First-principles data

At the RPBE level, interstitially dissolved fluorine at the asymmetric 70° boundary between (10 -6 -4 1) and (8 -6 -2 -9) facing planes in hcp ruthenium (site ranked 57 of 79 from the most stable by a learned potential, 0.99 solute atoms per nm²) (remark: not checked against measurements; it moved off that site as it relaxed) shows a segregation energy E_seg, referenced to the lowest-energy site in bulk Ru (negative means segregation is favorable) of -2.16 eV.